Calculated properties

DFT-r2SCAN gives Ca3Sb (P4/nmm) a ΔEf of -0.79 eV atom⁻¹. r2SCAN+D4 predicts that C6N4Se2Cl2 (P42/m, No. 84) has a ΔEf of 0.30 eV atom⁻¹. DFT-r2SCAN gives GdIrO3 (P21/c, No. 14) a ΔEf of -2.23 eV atom⁻¹. r2SCAN+rVV10 predicts that La2Ag8Sn2O11 (P1, No. 1) has a ΔEf of -1.39 eV atom⁻¹. DFT-r2SCAN gives KBaBi2MnFe3O10 (Imm2) a ΔEf of -1.79 eV atom⁻¹. DFT-r2SCAN gives LiSr2LaBe2(CO3)6 (C2, No. 5) a ΔEf of -2.24 eV atom⁻¹. r2SCAN+U predicts that Ni3TiO5 (P-1, No. 2) has a ΔEf of -1.86 eV atom⁻¹. Experiment gives AlAsO4 (P3121) a formation enthalpy of -1431.1 kJ/mol, or -2.4721 eV/atom (298.15 K). r2SCAN+rVV10 predicts that AlAsO4 (P3121) has a ΔEf of -2.21 eV atom⁻¹. r2SCAN+rVV10 gives RuWO4N (C2/c) a ΔEf of -1.40 eV atom⁻¹. DFT-HSE06 predicts that CaCuCoF7 (C2/c) has a ΔEf of -2.63 eV atom⁻¹. DFT (LDA) gives NaCr5C9Se8 (C2/m, No. 12) a ΔEf of -0.27 eV atom⁻¹. DFT-PBEsol gives Ti5NbTe8 (Pm, No. 6) a ΔEf of -0.71 eV atom⁻¹. DFT-r2SCAN gives ScAlTiO5 (Pnma, No. 62) a ΔEf of -3.46 eV atom⁻¹. DFT-r2SCAN predicts that CuGa2VN4 (I-42m, No. 121) has a ΔEf of -0.52 eV atom⁻¹. r2SCAN+U predicts that YMnInO5 (Pnma, No. 62) has a ΔEf of -2.53 eV atom⁻¹. DFT-r2SCAN predicts that Ga3AlO6 (P2/m) has a ΔEf of -2.39 eV atom⁻¹. r2SCAN+rVV10 predicts that MgPdBi2 (P3m1, No. 156) has a ΔEf of -0.31 eV atom⁻¹. r2SCAN+U predicts that La3Cu3MnO7 (R3m, No. 160) has a ΔEf of -2.47 eV atom⁻¹. DFT-r2SCAN gives ScRuMoO6 (Pmmn, No. 59) a ΔEf of -2.28 eV atom⁻¹. DFT-r2SCAN gives Ba6Si (P-1) a ΔEf of -0.19 eV atom⁻¹. DFT-r2SCAN gives KCuMnS2 (I-4m2, No. 119) a ΔEf of -1.04 eV atom⁻¹. DFT-r2SCAN predicts that Ti2Nb3C (C2, No. 5) has a ΔEf of -0.34 eV atom⁻¹. r2SCAN+rVV10 predicts that Al2ZrS5 (C2/m, No. 12) has a ΔEf of -1.43 eV atom⁻¹. DFT-r2SCAN gives CaSc2Si2 (P2/c, No. 13) a ΔEf of -0.70 eV atom⁻¹.